Computed values

PBEsol on HSE06 geometries gives substitutional scandium on the hafnium site in HfO<sub>2</sub> in No. 29 (charge 0, spin 1/2, about C1 symmetry, nucleus: O with 3 Hf at 2.03 to 2.21 Å, 2.59 Å from the atom with the most spin) (remark: a lower, rearranged state exists; the electron may be partly the host's own) a ¹⁷O hyperfine coupling (A<sub>xx</sub> + A<sub>yy</sub> + A<sub>zz</sub>)/3 of -8.61 MHz, a ¹⁷O anisotropic HFCC A<sub>aniso</sub> (A∥ = A<sub>iso</sub> + 2A_aniso) of -18.2 MHz, a C<sub>Q</sub>(¹⁷O) of 1.81 MHz and a net unpaired spin inside the atomic Voronoi polyhedron of 0.116 electrons.